DFT results

A Ga atom (bonded to 5 O; 3.09 Å from the defect) at an O vacancy with two H 4.0 and 5.8 Å away (charge +2; as one H on metal and a hydroxyl; the missing O was bonded to 3 Ga; the metals nearest to the vacant site are Ga at 2.1 Å, Ga at 2.2 Å, Ga at 2.6 Å, Ga at 2.8 Å and Ga at 3.0 Å) in amorphous In-Ga mixed oxide with a molar In-to-Ga ratio of 1:5 was studied in LAK on r2SCAN geometries (remark: such values missed their lab check; a learned potential made the glass; includes a lasting rearrangement of the glass), where its ⁷¹Ga quadrupolar coupling constant C_Q equals 10.3 MHz. Within HSE06 on r2SCAN geometries, a Ga atom (bonded to 5 O; 3.35 Å from the defect) at interstitial H (charge +1; as a hydroxyl; nearest metals Ga at 2.4 Å, In at 2.7 Å, Ga at 3.0 Å, Zn at 3.1 Å and Ga at 3.4 Å) in amorphous indium gallium zinc oxide with an atomic ratio of In:Ga:Zn = 1:4:1 (remark: such values missed their lab check; a learned potential made the glass) is found to have a ⁷¹Ga quadrupolar coupling constant C_Q of -12.0 MHz. Within HSE06 on r2SCAN geometries, a Ga atom (bonded to 6 O; to 5 O without the defect; 3.60 Å from the defect) at an O vacancy (charge +2; the missing O was bonded to 3 Ga; nearest metals Ga at 1.9 Å, Ga at 1.9 Å, Ga at 2.0 Å, Ga at 3.1 Å and Ga at 3.2 Å) in Ga2O3 (amorphous) (remark: such values missed their lab check; a learned potential made the glass; the sign means little, as η is near 1) is found to have a ⁷¹Ga quadrupolar coupling constant C_Q of -19.8 MHz. Within r2SCAN, a Ga atom (bonded to 6 O; 3.93 Å from the defect) at an O vacancy with one H 2.5 Å away (charge -1; as H on metal; the missing O was bonded to 1 Ga and 2 Zn; the metals nearest to the vacant site are Ga at 1.6 Å, Zn at 1.7 Å, Zn at 2.2 Å, Ga at 2.9 Å and Ga at 3.3 Å) in amorphous Ga-Zn mixed oxide with a molar Ga-to-Zn ratio of 1:1 (remark: such values missed their lab check; a learned potential made the glass; metals trap two of the electrons) is found to have a ⁷¹Ga quadrupolar coupling constant C_Q of 14.3 MHz and a η (EFG) of 0.76. Within HSE06 on r2SCAN geometries, a Ga atom (bonded to 4 O at 1.85 to 1.89 Å) in amorphous Ga-Zn oxide (Ga:Zn = 5:1) (defect-free, quenched sample 6) (remark: such values missed their lab check; a learned potential made the glass; the sign means little, as η is near 1) is found to have a ⁷¹Ga quadrupolar coupling constant C_Q of -16.1 MHz. A Ga atom (bonded to 5 O at 1.84 to 2.21 Å) in amorphous In-Ga mixed oxide with a molar In-to-Ga ratio of 1:2 (non-defective cell, melt-quench realization 5) was studied in r2SCAN (remark: such values missed their lab check; a learned potential made the glass), where its ⁷¹Ga quadrupolar coupling constant C_Q equals 16.8 MHz and its η (EFG) equals 0.77. A Ga atom (bonded to 5 O at 1.88 to 2.15 Å) in amorphous In-Ga mixed oxide with a molar In-to-Ga ratio of 2:1 (non-defective cell, melt-quench realization 7) was studied in r2SCAN (remark: such values missed their lab check; a learned potential made the glass), where its ⁷¹Ga quadrupolar coupling constant C_Q equals 22.6 MHz and its η (EFG) equals 0.72. Within r2SCAN, a Ga atom (neighbours O at 1.81, 1.87, 1.99 and 2.08 Å; H at 1.59 Å; nearest metal Ga at 3.04 Å; 1.58 Å from the defect) at an O vacancy with one H 3.2 Å away (charge -1; as H on metal; the missing O was bonded to 3 In and 1 Ga; the metals nearest to the vacant site are Ga at 1.7 Å, In at 1.8 Å, In at 2.5 Å, Ga at 3.6 Å and Ga at 3.7 Å) in amorphous In-Ga oxide (In:Ga = 1:1) (remark: such values missed their lab check; a learned potential made the glass; metals trap two of the electrons, and in HSE06 such forms are almost never as stable as charge +1; the sign means little, as η is near 1) is found to have a ⁷¹Ga quadrupolar coupling constant C_Q of 15.5 MHz and a η (EFG) of 0.92. Within r2SCAN, a Ga atom (with a share of the trapped electrons; neighbours O at 1.88, 1.91 and 1.95 Å; nearest metal In at 2.65 Å; 1.81 Å from the defect) at an O vacancy (charge 0; the missing O was bonded to 1 In and 2 Ga; nearest metals In at 1.3 Å, Ga at 1.8 Å, Ga at 2.4 Å, In at 3.3 Å and Zn at 3.5 Å) in amorphous In-Ga-Zn oxide (In:Ga:Zn = 2:3:1) (remark: such values missed their lab check; a learned potential made the glass) is found to have a ⁷¹Ga quadrupolar coupling constant C_Q of -19.8 MHz and a η (EFG) of 0.27. Within HSE06 on r2SCAN geometries, a Ga atom (bonded to 4 O; 3.16 Å from the defect) at an O vacancy holding two H (charge 0; as two H on metals; the missing O was bonded to 1 In and 2 Ga; nearest metals Ga at 2.1 Å, In at 2.1 Å, Ga at 2.4 Å, Ga at 3.2 Å and In at 3.7 Å) in amorphous In-Ga-Zn oxide (In:Ga:Zn = 3:2:1) (remark: such values missed their lab check; a learned potential made the glass) is found to have a ⁷¹Ga quadrupolar coupling constant C_Q of 22.8 MHz. Within HSE06 on r2SCAN geometries, a Ga atom (bonded to 4 O; 2.33 Å from the defect) at interstitial H (charge -1; as a hydroxyl; nearest metals Ga at 2.3 Å, Zn at 2.4 Å, Ga at 2.5 Å, Ga at 2.5 Å and Zn at 2.7 Å) in amorphous Ga-Zn oxide (Ga:Zn = 2:1) (remark: such values missed their lab check; a learned potential made the glass; metals trap two of the electrons; includes a lasting rearrangement of the glass) is found to have a ⁷¹Ga quadrupolar coupling constant C_Q of 21.0 MHz. Within r2SCAN, a Ga atom (bonded to 4 O; 3.93 Å from the defect) at an O vacancy with one H 3.3 Å away (charge -1; as H on metal; the missing O was bonded to 2 In and 2 Zn; the metals nearest to the vacant site are In at 1.6 Å, Zn at 1.8 Å, Zn at 2.0 Å, Zn at 2.3 Å and Zn at 3.6 Å) in amorphous indium gallium zinc oxide with an atomic ratio of In:Ga:Zn = 5:1:6 (remark: such values missed their lab check; a learned potential made the glass; it may ionize in a larger cell; metals trap two of the electrons, and in HSE06 such forms are almost never as stable as charge +1) is found to have a ⁷¹Ga quadrupolar coupling constant C_Q of -17.0 MHz and a η (EFG) of 0.26.